YCo2Sn (space group Fm-3m) / r2SCAN / electronic DOS in a window of about ±0.2 eV centered on the Fermi energy: 0.887 states/eV per atom / average v_F: 2.583 10⁵ m/s / spin polarization P close to the Fermi level: -34.49 % / maximum site-projected spin moment: 0.980 μB
AgSbS (space group C2/m), at 3 GPa / r2SCAN / mean atomic volume: 23 Å³ per atom